When Fe₅Ga₂B₂ (space group Cmce) is calculated with r2SCAN meta-GGA, the E_form is -0.12 eV per atom. When actinium oxyfluoride (AcOF) (space group F4̄3m) is calculated with DD-r2SCANH with spin-orbit coupling, the theoretical energy gap is 6.93 eV. When magnesium oxide (MgO) is calculated with r2SCANh, the net magnetization is 0.00 μB/atom. When a (110)-oriented surface of calcium hydride (CaH₂) (space group Fm3̄m) is calculated with r2SCAN meta-GGA, the surface energy σ is 0.55 J m⁻². We ran r2SCAN meta-GGA on a (021)-oriented surface of Rb₂Au₅In₃ (space group Ibam) and found that its work function is 3.34 eV. When a (112)-oriented surface of MgZnTe₂ (space group P4̄m2) is calculated with r2SCAN+rVV10, the surface energy σ is 0.44 J m⁻². When BaSeF (space group C2/m) is calculated with r2SCAN+rVV10, the D_calc is 5.39 g/cm^3, the signed distance to the hull of all other phases (positive above) is -14 meV per atom and the cohesive energy is 4.87 eV per atom. We ran r2SCAN meta-GGA on a (112)-oriented surface of ErMn₂Ge₂ (space group I4/mmm) and found that its work function is 4.23 eV.